| Compound | Symmetry | Theory | Result | measured |
|---|---|---|---|---|
| ordered Ti2CSe0.5S0.5 | P-6m2, No. 187 | DFT-r2SCAN | rigidity modulus 133 GPa; Young's modulus E 320 GPa; lateral contraction ratio ν 0.20; crystal density 5.24 g/cm^3; bulk modulus −V(∂P/∂V) 180 GPa; Ranganathan–Ostoja-Starzewski anisotropy index 0.06 | - |
| Ca5Sb3F | I4/mcm, No. 140 | r²SCAN+rVV10 | distance to the convex hull 0.0 meV per atom; cohesive energy 4.02 eV atom⁻¹; crystal density 3.94 g/cm^3; ΔEf with SOC -1.755 eV atom⁻¹ | - |
| C17H17ClO4 | P-1, No. 2 | r²SCAN+rVV10 shifted to the HSE06 gap | principal index of refraction at λ = 589 nm with vibration direction 48° from c 1.61; n(589 nm) at 23° from the a axis 1.89; principal index of refraction at λ = 589 nm with vibration direction 46° from c 2.02 | - |
| rock salt SrS | - | GW (G0W0 from r²SCAN) | computed smallest direct band-gap energy Eg,dir 4.91 eV; Z factor at the valence band edge 0.78; Z factor at the conduction band edge 0.83; computed band gap with SOC 4.35 eV; computed Eg^dir (with SOC) 4.87 eV | smallest direct gap = 4.83 eV (NaCl structure, 2 K, at X), band gap = 4.1 eV (298 K) |
| Ta5Al3 | Cmmm, No. 65 | DFT-r2SCAN | unscreened intraband plasma energy 3.80 eV; unscreened plasma energy (minimum over polarisation directions) 3.55 eV; lowest-energy plasmon 19.43 eV; solar absorptance of an opaque sample 42 %; luminous transmittance T_lum for a 10 nm thin film 19 %; spectral width of the hyperbolic regime 0.00 eV | - |
| SnIrO4 | Cmmm | DFT-r2SCAN | Re εr at 633 nm wavelength 4.8; imaginary part of the dielectric constant at a wavelength of 633 nm 0.31 | - |
| MgHf2Al3 | P63/mmc | DFT-r2SCAN | minimum Al–Al interatomic distance 2.58 angstrom; shortest Mg–Al bond length 2.70 angstrom; shortest Hf–Al bond length 3.11 angstrom | - |
| Y6BiP3Se2 | C2/m, No. 12 | DFT-r2SCAN | formation energy per atom -1.84 eV atom⁻¹ | - |
| Zn8Sb | I4/mmm, No. 139 | DFT-r2SCAN | computed E_gap 0.00 eV | - |
| C8H10BaN2O7 | C2/c, No. 15 | r²SCAN+rVV10 | modulus of the nitrogen nuclear quadrupole coupling e²Qq/h 4.11 MHz; highest ν_NQR(N) 3.17 MHz | - |
| La2SnO5 | Pnma, No. 62 | DFT-r2SCAN | elastic constant C11 191 GPa; elastic constant C12 105 GPa; elastic constant C13 92.1 GPa; elastic constant C22 256 GPa; elastic constant C23 126 GPa; elastic constant C33 212 GPa | - |
| CsK2Br3 | P-3m1, No. 164 | r²SCAN+rVV10 shifted to the HSE06 gap | RI at 589 nm (polarization ⊥ c) 1.64; index of refraction along c at a wavelength of 589 nm 1.65 | - |